DFT results

r2SCAN run on (100) silicon substrate, originally bare with buckled dimers in a p(2×2) pattern, that has taken up 8.5 × 10¹⁴ Br atoms cm⁻², recoil ejection of SiBr3 from the surface, SiBr₃ recoiling as a unit along the outward normal, bound to the surface by 1 Si–Si bond, its Si initially 1.48 Å below the uppermost atom, 1.18 nm² supercell at 0 K (remark: Bader's method divides the host's own bonds unreliably) finished: atoms-in-molecules (AIM) charge on the kicked Si before the impulse = 1.78 e, mean Bader charge ⟨q_Si⟩ of its bonding partners before the recoil = 0.13 e